We ran derived from AMSET without the carriers' screening of phonons (r2SCAN's bands fitted to HSE06's, with spin-orbit coupling), and from the phonons' Boltzmann equation (r2SCAN+rVV10) on defect chalcopyrite In$_{2}$CdTe$_{4}$ and found that its maximum n-type thermoelectric figure of merit at 900 K (κ$_{L}$ scaled from 300 K) is 0.8. We ran DFT-HSE06 on Sr$_{2}$GeO$_{4}$ [I4/mmm, No. 139] and found that its ΔH$_{f}$ is -2.5 eV atom⁻¹. We ran DFT-HSE06 on Ag2HgSnTe4 [I-4] and found that its theoretical minimum vertical gap between the valence and conduction bands is 0.48 eV. When Sn$_{5}$Te$_{6}$ [C2/m, No. 12] is calculated with r2SCAN+rVV10, the B$_{0}$ is 39 GPa. When Sc$_{2}$SiSe [I4$_{1}$/amd, No. 141] is calculated with r2SCAN+rVV10, the ΔH$_{f}$ is -1.3 eV atom⁻¹. We ran DFT-r2SCAN on Ir$_{3}$Ni [I4/mmm, No. 139] and found that its magnetic moment per atom is 0.3 μB per atom. We ran AMSET (on HSE06's bands) on chalcopyrite ZnSiAs2 [I-42d] and found that its μ$_{n}$ (photodiode) is 590.0 cm² V⁻¹ s⁻¹ and its hole drift mobility in the photodiode is 480.5 cm² V⁻¹ s⁻¹. We ran DFT-r2SCAN on hexagonal YGaO3 [P63cm] and found that its lattice thermal conductivity κ$_{a}$ at room temperature from r2SCAN BTE calculations is 9.55 W m⁻¹ K⁻¹, its r2SCAN lattice thermal conductivity κ$_{L}$ in the b direction at room temperature from the phonon Boltzmann equation is 9.55 W m⁻¹ K⁻¹, its r2SCAN BTE lattice thermal conductivity along c at room temperature is 14.72 W m⁻¹ K⁻¹, its Λ at κ$_{cum}$/κ$_{L}$ = 0.5 (r2SCAN phonon BTE, 300 K) is 103.7 nm, its mean κ$_{lat}$ at room temperature with no phonon–isotope scattering (r2SCAN phonon BTE) is 11.38 W m⁻¹ K⁻¹ and its r2SCAN BTE 4ph share of heat-carrying phonon scattering at room temperature is 3.4 %.